Simulation summary

crystal  symmetry  functional  computed band-gap energy [eV]
MgCuSb  Pnma  r2SCAN  0.00